{"compound": "tetragonal KBa2O5P", "space_group": "I4/mcm, no. 140", "method": "r2SCAN", "magnetization M [μB per atom]": 0.0}
{"compound": "tetragonal TcSc2", "space_group": "I4/mmm, no. 139", "method": "r2SCAN", "shear elastic modulus [GPa]": 13, "Young's modulus E [GPa]": 38}
{"compound": "CuSc3O6", "space_group": "R-3", "method": "r2SCAN", "shear elastic modulus [GPa]": 80, "Young's modulus E [GPa]": 208}
{"compound": "tetragonal SnPdK2Se4", "space_group": "I4/mcm, no. 140", "method": "r2SCAN", "computed band gap [eV]": 1.3}
{"compound": "hexagonal Ir3Ni2La", "space_group": "P6/mmm, no. 191", "method": "r2SCAN", "resistivity ρ at 300 K [μΩ cm]": 24}
{"compound": "tetragonal Al7Ir4Ru8Cs2Ge3Si2", "space_group": "I4/mmm, no. 139", "method": "r2SCAN+rVV10", "computed band gap [eV]": 0.0}
{"compound": "orthorhombic Ni2TaTe2", "space_group": "Pnma, no. 62", "method": "r2SCAN+rVV10", "ΔHf [eV atom⁻¹]": -0.4}
{"compound": "monoclinic VNa2Si2O7", "space_group": "C2/c, no. 15", "method": "r2SCAN+U", "shear elastic modulus [GPa]": 55, "Young's modulus E [GPa]": 138}